DFT results

amorphous Si$_{3}$N$_{4}$ with NH$_{2}$ and NH surface densities of 4.3 and 4.3 nm⁻², etch step (*N)2(*NH)Si(OH) + H2O(g) → (*N)(*NH)Si(OH)2 + *NH (H2O breaking the Si-N back bond (to *N)), at the Si that starts bonded to O at 1.64, N at 1.71, N at 1.79 and N at 1.86 Å, whose 1.86 Å bond breaks, 1.16 nm² cell by r2SCAN+rVV10 (remark: one patch of a glass that a learned potential made; one site of one small amorphous model; the surface is metastable, as it has a lower form) → slab HOMO energy vs. vacuum before the reaction step -4.71 eV, position of the slab's lowest empty level prior to reaction, with the vacuum level set to zero -0.88 eV, out-of-plane dipole change per cell at the transition state (relative to the surface before reaction, positive outwards) 0.05 e Å, q$_{Hirshfeld}$(reacting N, TS) -0.34 e
monoclinic O$_{2}$Zr, Pb$_{Zr}$ defect, net spin 0 μB at charge 0 and 1 μB at charge -1 by HISS (remark: one charge is never the lowest (negative U)) → total mass-weighted distortion ΔQ (0/-1) 1.75 amu^½ Å, max. atomic displacement, 0/-1 0.17 Å
a free-standing (010) film of 6 cation layers cut from polar orthorhombic (Pca21) HfO2, polar axis c, with 1 × (O replaced by 2 Cl) on each face per 26 Å² cell by one-shot HSE06 on r2SCAN+rVV10 orbitals and geometries (remark: not checked against measurements; the bare film is only metastable) → reaction energy relative to the bare film per O replaced by 2 Cl, consuming HCl and releasing H$_{2}$O (negative if favorable) -1.294 eV, ionization energy shift with respect to the bare film (referenced to the bulk band edge, average of both faces) 1.06 eV
interstitial O near the interface of ZrO2/SiO2 on Si(001), 0.9 Å into the amorphous SiO2 from interface 1, the upper (001) face of Si against SiO2, bonded to 2 Si at charge +1, bonded to 2 Si at charge -2 by HSE (remark: one site in one model; its rebonding leaves an atom further out short of a bond; the defect moves or rebonds away from this site) → total spin moment in charge state +1 1 μB, shortest bond length of the O atom, to Si, charge state +1 1.626 Å, IAO charge of the O atom, charge state +1 -0.91 e, peak single-atom spin from Hirshfeld population analysis, on Si, in the +1 charge state 0.33 μB
Al3Sc (Pm-3m), L12 structure, in tension along [221], other stresses relaxed by r²SCAN → lateral strain in the [1$\bar{1}$0] direction at 1% elongation -0.1 %, lateral strain in the [1$\bar{1}$0] direction at 2.5% elongation -0.3 %, lateral strain in the [1$\bar{1}$0] direction at 5% elongation -0.8 %, lateral strain in the [1$\bar{1}$0] direction at 7.5% elongation -1.1 %, lateral strain in the [1$\bar{1}$0] direction at 10% elongation -1.5 %, lateral strain in the [1$\bar{1}$0] direction at 12.5% elongation -1.7 %
α-SiO$_{2}$ (cristobalite) (101) with 4.9 surface Si-CH$_{3}$ moieties per nm², etch step (*O)3Si(CH3) + HF(g) → (*O)2SiF(CH3) + *OH (HF breaking the Si-O back bond), 1.63 nm² cell by r2SCAN+rVV10 (remark: the saddle covers only a later part of the step) → calculated E$_{g}$ of the thin slab at the TS, surface states included 6.29 eV
ordered In$_{0.25}$Al$_{0.75}$As (P$\bar{4}$3m), Re$_{Al}$ defect, an ordered alloy by HSE (remark: spin-orbit coupling matters here, and is left out; less sure for a partly filled d or f shell; a charge may not be stable) → (+2/+1) thermodynamic transition level above the valence band edge 0.18 eV, (+2/+1) thermodynamic transition level below the conduction band edge 1.97 eV
silver cluster (n = 2) on a bare RuO$_{2}$(110) substrate, unreacted with the surface by GGA-PBEsol (remark: the same calculation in r2SCAN+rVV10 missed its lab check; the slab's magnetism may be an artefact) → energy of the non-flat (heaped or upright) geometry referenced to the flat-lying geometry 1.65 eV
Ru (P63/mmc), F-H pair (F off-centre on a vacant Ru site and interstitial H), 96-site supercell by RPBE on rescaled r2SCAN geometries (remark: not checked against measurements; may include binding to the vacancy beside F; the interaction reaches far, so further shells and periodic images may matter; only an order of magnitude, with no vibrational entropy) → log10 of the equilibrium association constant K = [XY]/([X][Y]) in dilute solution at 100 °C (pair and free-solute concentrations per host atom) 6.2, log10 of the equilibrium association constant K = [XY]/([X][Y]) in dilute solution at 400 °C (pair and free-solute concentrations per host atom) 3.7
isolated Ni adatom on monolayer-H-covered diamond(111), one H bonded to each top C atom by GGA-PBEsol (remark: the same calculation in r2SCAN+rVV10 missed its lab check on barriers; it has partly or wholly broken a bond of the surface) → lowest-barrier direction's hop activation energy 0.730 eV
GaN, Ge$_{Ga}$-Mn$_{Ga}$ associate, charge 0, spin 5/2, about C1 symmetry, nucleus: Mn with 4 N at 2.06 to 2.11 Å, part of the defect and with the most spin by DD-PBE0 on HSE06 geometries → ∫(ρ↑ − ρ↓) dV over the atom's Voronoi cell 4.528 electrons
amorphous Ga$_{2}$O$_{3}$, O atom (bonded to 3 Ga at 1.86 to 1.92 Å) (the lower in coupling of 2 such), defect-free, quenched sample 6 by r2SCAN with semicore states (remark: such values missed their lab check; a learned potential made the glass) → oxygen-17 quadrupolar coupling C_Q 5.74 MHz
bixbyite In$_{2}$O$_{3}$, interstitial Cr diffusion, path: the lowest for long-range travel, charge +3 by r²SCAN (remark: depends on the cell's size; a rival form or path lies close; the supercell may bias an open shell's anisotropy; not checked against measurements) → biaxial strain sensitivity of the activation energy for migration, (001) plane, tension positive, signed minimum over orientations -260 meV/%, dE_m/dε for in-plane biaxial strain, (001) plane (ε > 0 in tension, max. over orientations) 97 meV/%, minimum strain derivative of the migration barrier over orientations, uniaxial stress along [110] (tensile strain positive) -135 meV/%, max. dE_m/dε over orientations (uniaxial stress ∥ [110], tensile ε > 0) 145 meV/%
a-In–Ga–Zn–O with cation ratio In:Ga:Zn = 10:1:1, In atom (bonded to 6 O; 3.31 Å from the defect) at an O vacancy with one H 3.1 Å away (charge -1; as H on metal; the missing O was bonded to 4 In; the metals nearest to the vacant site are In at 1.7 Å, In at 1.9 Å, In at 2.2 Å, In at 3.1 Å and In at 3.7 Å) by LAK on r2SCAN geometries (remark: such values missed their lab check, which had only other elements; a learned potential made the glass; it may ionize in a larger cell; metals trap two of the electrons, and in HSE06 such forms are almost never as stable as charge +1) → ¹¹⁵In nuclear quadrupole coupling constant (C_Q) 154 MHz
diamond-cubic Ge (Fd-3m), vanadium (V, which isn't a vacancy) on Ge's site, at the measured lattice, charge -1, spin 1, about Td symmetry by PBEsol on HSE06 geometries → spin population summed over all Ge atoms -0.06 electrons, spin population summed over all V atoms 2.06 electrons
amorphous indium-zinc oxide (2:1 In:Zn), Zn atom (bonded to 4 O; 1.88 Å from the defect) at an O vacancy (charge +2; the missing O was bonded to 1 In and 3 Zn; nearest metals Zn at 1.9 Å, Zn at 2.3 Å, Zn at 2.4 Å, In at 2.5 Å and In at 3.3 Å) by HSE06 on r2SCAN geometries (remark: such values missed their lab check; a learned potential made the glass) → C_Q(⁶⁷Zn) 22.9 MHz
NH$_{3}$-facilitated water attack on cluster-modeled SiGe (GeH$_{3}$-SiH$_{3}$) with Ge-Si bond rupture in an aqueous medium, 3 further explicit waters, etchant at 1 mol/L, direct path with no adduct by LC-ωPBE-D3(BJ)/SMD//B3LYP-D4 (remark: this method missed its lab check; rough, as its top isn't a saddle; ωB97M-V's barriers for Ge and SiGe are far above those from measured etch rates) → Gibbs free energy barrier at 25 °C (largest rise from the reactants or any preceding minimum) 161.4 kJ/mol, log10 of the Eyring rate constant per bond (s⁻¹) at 25 °C and 1 M etchant -15.5
MoSi$_{2}$ (I4/mmm), substrate-free layer, 1.19 nm thick, parallel to the (101) plane, 12 atomic layers, both faces Si-terminated and cut 0.99 Å above the next Mo layer, with 7.4 O atoms/nm² adsorbed in an ordered layer on the top face, 300 K, current along [010] by RPBE on rescaled r2SCAN geometries (remark: not checked against measurements) → ballistic conductance per unit width G/W 6.94 G₀/nm, ballistic conductance per unit cross-sectional area 0.449 ×10¹⁵ S/m², per-area ballistic conductance ratio (G/A)/(G/A)_bulk 4.03, conductivity relative to bulk at the same constant relaxation time 2.23, ballistic conductance ratio G/G$_{clean}$ (same crystallographic direction) 0.925
Br-covered GaAs(110) at a coverage of 5.9 Br atoms/nm², starting from the clean surface, reaction HBr(g) → Br(surface) + 1/2 H2(g), 1.35 nm² cell by RPBE//r2SCAN+rVV10 (remark: r2SCAN+rVV10 missed its lab check on metals; a rebuilt layer, which a real surface needn't reach) → avg. reaction energy, zero to current coverage -0.73 eV
AlN, Mg$_{Al}$-Ti$_{Al}$ associate, charge +1, spin 1/2, about Cs symmetry, nucleus: Al with 4 N at 1.87 to 1.91 Å, 1.91 Å from the atom with the most spin, mean of 2 alike by DD-PBE0 on HSE06 geometries → ²⁷Al quadrupolar coupling constant 5.80 MHz, ∫(ρ↑ − ρ↓) dV over the atom's Voronoi cell -0.004 electrons
Sigma 3 (112)[1$\bar{1}$0] symmetric tilt grain boundary in IrAl of CsCl type, pulled along its normal at 0 K with the lateral lattice held, 40-site bicrystal 4.2 Å across at its narrowest with boundaries 12 Å apart by GGA-PBEsol (remark: not checked against measurements) → σ$_{ideal}$/σ$_{ideal}$,bulk − 1, bulk pulled the same way in its primitive cell -13.0 %
Si$_{2}$Zr (Cmcm), interstitial Pd diffusion, axes c < a < b by optB86b-vdW on r2SCAN geometries (remark: not checked against measurements) → in-plane migration barrier, (010) plane 2.41 eV, upper-bound activation energy for migration in three dimensions 4.77 eV, highest saddle-point energy along the Pd diffusion path relative to bulk Pd 2.38 eV
SiGe (space group F-43m) doped with Mn to 1.5×10²¹ cm⁻³ (6.25% substitution of Ge), ordered alloy, periodic array of neutral dopants, at the undoped r2SCAN lattice, no spin-orbit coupling by r²SCAN (remark: not checked against measurements; its carriers are neither clearly free nor bound) → total magnetic moment per dopant 3 μB, atom-resolved magnetic moment M(Mn) 3.49 μB, magnetization on the sites adjacent to Mn -0.33 μB
elementary step SiH$_{3}$N(CH$_{3}$)$_{2}$* → N(CH$_{3}$)$_{2}$* + SiH$_{3}$* over the Si termination of TaSi$_{2}$(10$\bar{1}$2) in the presence of preadsorbed fluorine (15.7 atoms/nm²), 1.53 nm² cell by r2SCAN+rVV10//rev-vdW-DF2 (remark: the same calculation in rev-vdW-DF2 missed its lab check on clean surfaces' barriers; the surface itself rearranges; the layer rearranges into a lower form than its reference; it may split as it lands; the layer has a lower arrangement that the search missed; the barrier may be too high, as the path starts above the reactants' lowest state; counts from the reactant's rearranged layer; the top may be too high, as its layer is in a higher form than the reactant's; the search may have missed a lower arrangement of the layer; may include a further rebuilding of the surface; only an estimate, as no saddle converged) → intrinsic activation energy of the surface step, from the adsorbed reactant 1.97 eV